Calculated properties

Pd5Cu2Al [Pbam] | DFT (r2SCAN) | interband ε2 at 3 eV 10 | interband ε2 at 5 eV 5.3